First-principles data

monoclinic HfO2 of space group P21/c doped with Y (6.25% of cation sites) and Gd (6.25% of cation sites), compensated by vacancies on 3.12% of O sites (stress-free, Hf28Y2Gd2O62 SQS supercell, one configuration) was studied in r2SCAN+rVV10, where its effective coordination number of Y equals 6.7, its mean bond length of Y equals 2.274 Å, its effective coordination number of Hf equals 6.5, its mean bond length of Hf equals 2.120 Å, its effective coordination number of Gd equals 6.5 and its mean bond length of Gd equals 2.307 Å. BiO⁺ → O⁺ + Bi (gas phase) was studied in ωB97M-V//ωB97X-D3(BJ) (remark: not checked against measurements), where its dissociation energy at 0 K equals 9.07 eV. a lone Co adatom on an Ni-doped Co(0001) surface (1/4 of top-layer sites substituted) was studied in transition-state theory on RPBE (remark: not checked against measurements; the added element's arrangement is assumed), where its rate per path of hopping in the easiest direction (25 °C) equals 7.5e+07 s⁻¹, its rate per path of hopping in the easiest direction (100 °C) equals 6.1e+08 s⁻¹, its rate per path of hopping in the easiest direction (250 °C) equals 6.6e+09 s⁻¹ and its rate per path of hopping in the easiest direction (400 °C) equals 2.5e+10 s⁻¹. Within HSE06, Mo in an interstitial position in wurtzite cadmium selenide (chemical potentials referenced to the elemental phases) (remark: a lower state may be missing; a hybrid suits this metal reservoir poorly; not checked against measurements) is found to have a formation energy with Fermi level in mid gap of 2.50 eV, a most stable charge with Fermi level in mid gap of 3 e, a formation energy with Fermi level at valence band top (charge +3) of 0.12 eV, a formation energy with Fermi level at valence band top (charge +2) of 0.95 eV and a formation energy with Fermi level at valence band top (charge +1) of 2.36 eV. Within PBEsol, perovskite SrTiO3 with 1 Ti replaced by Si in a supercell of 8 formula units (R-3, relaxed at zero stress, pseudocubic axes a ≤ b ≤ c, monodomain, mechanically clamped response at 0 K) (remark: the same calculation in r2SCAN+rVV10 missed its lab check; a very soft mode makes the permittivity uncertain along one axis; functionals disagree over twofold along one direction; omits the quantum motion that keeps real SrTiO3 non-polar) is found to have a mean static permittivity of 670, a static permittivity along a of 670, a static permittivity along b of 670 and a static permittivity along c of 670. The (10-11) surface of WAl5 (P6322) (outer planes as cut: Al/Al/W/Al at depths of 0.0/0.3/0.6/1.0 Å) was studied in RPBE//rev-vdW-DF2 (remark: not checked against measurements), where its surface energy (at mid-range chemical potentials) equals 1.87 J/m². Mg replacing Si in β-silicon nitride (charge -1, spin 1/2, about Cs symmetry, nucleus: Si with 4 N at 1.64 to 1.77 Å, 3.52 Å from the atom with the most spin, mean of 2 alike) was studied in PBEsol on HSE06 geometries (remark: the isotropic part lacks core polarization), where its isotropic ²⁹Si hyperfine coupling a equals 3.58 MHz and its axial ²⁹Si hyperfine coupling b (A∥ = a + 2b) equals -0.33 MHz. initially bare Pt(111), after adsorbing 5.0 O per nm² (0.80 nm² cell) was studied in r2SCAN+rVV10 (remark: from a provisional projection; r2SCAN+rVV10's magnetism here may be an artefact), where its mean O-Pt ICOHP (added O bonded to 3 Pt, in an fcc hollow) equals -3.16 eV and its mean O-Pt bond order ICOBI (added O bonded to 3 Pt, in an fcc hollow) equals 0.42.